Simulation summary

Formula & Symmetry & Case & Method & Remark & Result \\
\hline
Sn5Te6 & C2/m & temperature: 300 & Boltzmann equation in r2SCAN & without scattering by electrons; metallic, and in good metals electrons carry most of the heat; the lattice part leaves out scattering by electrons, so may be too high & mean lattice thermal conductivity in r2SCAN at 300 K 1.12 W/(m K); lattice thermal conductivity in its worst direction at 300 K by the Boltzmann equation in r2SCAN 0.92 W/(m K); ratio of the best direction's lattice thermal conductivity to the worst's at 300 K by the Boltzmann equation in r2SCAN 1.55 \\
InAlSeS2 & Cc, #9 & temperature: 300 & Boltzmann equation in r2SCAN & - & mean lattice thermal conductivity in r2SCAN at 300 K 3.32 W/(m K); lattice thermal conductivity in its worst direction at 300 K by the Boltzmann equation in r2SCAN 2.43 W/(m K); ratio of the best direction's lattice thermal conductivity to the worst's at 300 K by the Boltzmann equation in r2SCAN 1.80; mean width of the phonons, as a share of their frequency, at 300 K by the Boltzmann equation in r2SCAN 1.80 %; share of the lattice thermal conductivity that is tunnelling between modes at 300 K by the Boltzmann equation in r2SCAN 2.70 % \\
ScB3O6 & Ibam, #72 & temperature: 300 & Boltzmann equation in r2SCAN & - & mean lattice thermal conductivity in r2SCAN at 300 K 7.03 W/(m K); lattice thermal conductivity in its worst direction at 300 K by the Boltzmann equation in r2SCAN 5.65 W/(m K); ratio of the best direction's lattice thermal conductivity to the worst's at 300 K by the Boltzmann equation in r2SCAN 1.69; mean width of the phonons, as a share of their frequency, at 300 K by the Boltzmann equation in r2SCAN 2.00 %; share of the lattice thermal conductivity that is tunnelling between modes at 300 K by the Boltzmann equation in r2SCAN 8.00 % \\
La2WN3 & C2/c, #15 & temperature: 300 & Boltzmann equation in r2SCAN & without scattering by electrons; metallic, and in good metals electrons carry most of the heat; the lattice part leaves out scattering by electrons, so may be too high & mean lattice thermal conductivity in r2SCAN at 300 K 6.07 W/(m K); lattice thermal conductivity in its worst direction at 300 K by the Boltzmann equation in r2SCAN 5.48 W/(m K); ratio of the best direction's lattice thermal conductivity to the worst's at 300 K by the Boltzmann equation in r2SCAN 1.19 \\
pyrochlore lanthanum hafnate & Fd-3m, #227 & temperature: 300 & Boltzmann equation in r2SCAN & - & mean lattice thermal conductivity in r2SCAN at 300 K 3 W/(m K); lattice thermal conductivity in its worst direction at 300 K by the Boltzmann equation in r2SCAN 2.96 W/(m K); ratio of the best direction's lattice thermal conductivity to the worst's at 300 K by the Boltzmann equation in r2SCAN 1.00; mean width of the phonons, as a share of their frequency, at 300 K by the Boltzmann equation in r2SCAN 4.05 %; share of the lattice thermal conductivity that is tunnelling between modes at 300 K by the Boltzmann equation in r2SCAN 19.51 % \\
Ca3Al2O6 & R3c & temperature: 300 & Boltzmann equation in r2SCAN & - & mean lattice thermal conductivity in r2SCAN at 300 K 1.58 W/(m K); lattice thermal conductivity in its worst direction at 300 K by the Boltzmann equation in r2SCAN 1.57 W/(m K); ratio of the best direction's lattice thermal conductivity to the worst's at 300 K by the Boltzmann equation in r2SCAN 1.02; mean width of the phonons, as a share of their frequency, at 300 K by the Boltzmann equation in r2SCAN 4.45 %; share of the lattice thermal conductivity that is tunnelling between modes at 300 K by the Boltzmann equation in r2SCAN 63.50 % \\
SrSeO4 (strontium selenate) & I4_1/a, #88 & temperature: 300 & Boltzmann equation in r2SCAN & - & mean lattice thermal conductivity in r2SCAN at 300 K 3.52 W/(m K); lattice thermal conductivity in its worst direction at 300 K by the Boltzmann equation in r2SCAN 2.80 W/(m K); ratio of the best direction's lattice thermal conductivity to the worst's at 300 K by the Boltzmann equation in r2SCAN 1.39; mean width of the phonons, as a share of their frequency, at 300 K by the Boltzmann equation in r2SCAN 1.80 %; share of the lattice thermal conductivity that is tunnelling between modes at 300 K by the Boltzmann equation in r2SCAN 7.59 % \\
MgAl2SiN4 & Pmn2_1, #31 & temperature: 300 & Boltzmann equation in r2SCAN & - & mean lattice thermal conductivity in r2SCAN at 300 K 101.38 W/(m K); lattice thermal conductivity in its worst direction at 300 K by the Boltzmann equation in r2SCAN 97.24 W/(m K); ratio of the best direction's lattice thermal conductivity to the worst's at 300 K by the Boltzmann equation in r2SCAN 1.08; mean width of the phonons, as a share of their frequency, at 300 K by the Boltzmann equation in r2SCAN 0.29 %; share of the lattice thermal conductivity that is tunnelling between modes at 300 K by the Boltzmann equation in r2SCAN 0.27 % \\
Pd6Ag3Te & C2/m & temperature: 300 & Boltzmann equation in r2SCAN & without scattering by electrons; metallic, and in good metals electrons carry most of the heat; the lattice part leaves out scattering by electrons, so may be too high & mean lattice thermal conductivity in r2SCAN at 300 K 1.36 W/(m K); lattice thermal conductivity in its worst direction at 300 K by the Boltzmann equation in r2SCAN 1.16 W/(m K); ratio of the best direction's lattice thermal conductivity to the worst's at 300 K by the Boltzmann equation in r2SCAN 1.39 \\
Mg2CdZnS4 & Pmn2_1, #31 & temperature: 300 & Boltzmann equation in r2SCAN & - & mean lattice thermal conductivity in r2SCAN at 300 K 8.16 W/(m K); lattice thermal conductivity in its worst direction at 300 K by the Boltzmann equation in r2SCAN 6.55 W/(m K); ratio of the best direction's lattice thermal conductivity to the worst's at 300 K by the Boltzmann equation in r2SCAN 1.49; mean width of the phonons, as a share of their frequency, at 300 K by the Boltzmann equation in r2SCAN 1.21 %; share of the lattice thermal conductivity that is tunnelling between modes at 300 K by the Boltzmann equation in r2SCAN 1.75 % \\
AgCuAl2Se4 & I-4, #82 & temperature: 300 & Boltzmann equation in r2SCAN & - & mean lattice thermal conductivity in r2SCAN at 300 K 1.7 W/(m K); lattice thermal conductivity in its worst direction at 300 K by the Boltzmann equation in r2SCAN 1.59 W/(m K); ratio of the best direction's lattice thermal conductivity to the worst's at 300 K by the Boltzmann equation in r2SCAN 1.13; mean width of the phonons, as a share of their frequency, at 300 K by the Boltzmann equation in r2SCAN 2.90 %; share of the lattice thermal conductivity that is tunnelling between modes at 300 K by the Boltzmann equation in r2SCAN 6.41 % \\
MgSnAsP & Cc & temperature: 300 & Boltzmann equation in r2SCAN & - & mean lattice thermal conductivity in r2SCAN at 300 K 14.1 W/(m K); lattice thermal conductivity in its worst direction at 300 K by the Boltzmann equation in r2SCAN 12.98 W/(m K); ratio of the best direction's lattice thermal conductivity to the worst's at 300 K by the Boltzmann equation in r2SCAN 1.24; mean width of the phonons, as a share of their frequency, at 300 K by the Boltzmann equation in r2SCAN 0.82 %; share of the lattice thermal conductivity that is tunnelling between modes at 300 K by the Boltzmann equation in r2SCAN 0.54 % \\